Computed values

- layered hexagonal AlN co-doped with 4.17 cat% B and 4.17 cat% Lu, held flat, relaxed lattice parameters and positions (zero stress), one Al44B2Lu2N48 SQS, no configurational averaging: r2SCAN (remark: the same calculation in HSE06 missed its lab check) calculated band gap (counting any defect levels) 3.41 eV
- zinc-blende phase of ZnO in which lithium substitution for 8.33% of the cations is compensated by vacancies on 4.17% of the oxygen sublattice, relaxed lattice parameters and positions (zero stress), one Zn44Li4O46 SQS, no configurational averaging: PBEsol (remark: the same calculation in HSE06 missed its lab check) calculated band gap (counting any defect levels) 0.73 eV
- antipolar orthorhombic (Pbca) HfO2 with Sc on 6.25% of the cation sites and compensating vacancies on 1.56% of the O sites, clamped to the polar phase's (111) plane at -2% biaxial strain, in its own lowest orientation, one quasi-random Hf30Sc2O63 cell: r2SCAN (remark: not checked against measurements) calculated band gap (counting any defect levels) 4.11 eV
- tetragonal (P42/nmc) Hf0.5Zr0.5O2 with La on 3.12% of the cation sites and H on 1.56% of the anion sites, stress-free, one quasi-random Zr16Hf15LaO63H cell: HSE06 (remark: not checked against measurements) calculated band gap (counting any defect levels) 5.65 eV